Cs₂Th(NO₃)₆ (space group No. 14); r2SCAN; m_n* at 15° to the bc-plane normal: 17 m₀; electron effective mass along the b axis: 22 m₀
Cr₄OF₁₁ (space group No. 3); r²SCAN+U; band gap pressure coefficient: -8.6 meV/GPa; calculated band gap volume deformation potential: 0.39 eV; log-log slope of magnetic moment versus volume: 0.06; bulk modulus −V(∂P/∂V): 46.0 GPa
WNi5Rh2 (space group C2/m); r2SCAN; net magnetization: 0.00 μB/atom
Sr₂Ir₂Ge₂B (space group No. 12); r2SCAN; λ_dip (reflectance): 490 nm; reflectivity at the dip: 35 %
YScZn2Sn2 (space group P63/mmc); r2SCAN; shear modulus G: 46.3 GPa; E: 114 GPa; Poisson's coefficient ν: 0.23; density: 6.38 g cm⁻³; bulk modulus −V(∂P/∂V): 66.8 GPa; universal anisotropy index A^U: 0.67
nickel tantalum selenide (Ni₂Ta₁₁Se₈) (space group No. 58); r2SCAN; formation energy from the elements: -0.64 eV per atom
tantalum vanadium germanide (TaVGe) (space group No. 62); r2SCAN; cell volume per atom: 15.1 A^3/atom
Ag-Au compound Ag₈Au (space group No. 139); r2SCAN; cell volume per atom: 17.3 A^3/atom
Er-Pt compound Er₃Pt (space group No. 62); r2SCAN; ⟨q_Bader⟩(Er): 0.93 e; ⟨q_Bader⟩(Pt): -2.80 e
Ni-Au-Sn compound Ni₂AuSn (space group No. 59); r2SCAN; intensity reflection coefficient at 450 nm: 44 %; intensity reflection coefficient at 550 nm: 42 %; intensity reflection coefficient at 633 nm: 44 %; intensity reflection coefficient at 650 nm: 45 %
Zr3GeB (space group Cmcm); r2SCAN; minimum zirconium–boron bond distance d_min: 2.37 Å; minimum zirconium–germanium bond distance d_min: 2.84 Å
La₂InSbO₇ (space group No. 74); GW (G0W0 from r²SCAN); calculated lowest direct bandgap: 4.32 eV; quasiparticle residue at the top of the valence band: 0.77; Z factor at the conduction band edge: 0.82; calculated E_g (with SOC): 4.33 eV; calculated minimum vertical band gap in the presence of SOC: 4.33 eV